At the r2SCAN level, NbNi8RhAl2 (space group P4/mmm) shows a B_0 of 214 GPa.
According to r2SCAN, Ti4GeSe8 (space group R-3m) has a B_0 of 42 GPa.
At the r2SCAN+rVV10 level, Rb2SbBr6 (space group Fm-3m) shows a B_0 of 18 GPa.
At the r2SCAN+U level, BaLaCrO4 (space group I4mm) shows a B_0 of 144 GPa.
According to r2SCAN, BiCuMo2O8 (space group P1) has a B_0 of 86 GPa.
According to r2SCAN, SrRhAs (space group P213) has a B_0 of 83 GPa.
According to r2SCAN, MgPt4Zn2Ge (space group P4/mmm) has a B_0 of 178 GPa.
At the r2SCAN level, Sc2Mn3Al (space group C2) shows a B_0 of 71 GPa.
At the r2SCAN level, ThCu2Si2 (space group I4/mmm) shows a B_0 of 138 GPa.
At the r2SCAN level, MoNi5 (space group P-62m) shows a B_0 of 242 GPa.
At the r2SCAN level, Cu2SnS3 (space group Cc) shows a B_0 of 75 GPa.
According to r2SCAN, Ti3WN4 (space group Pm-3m) has a B_0 of 322 GPa.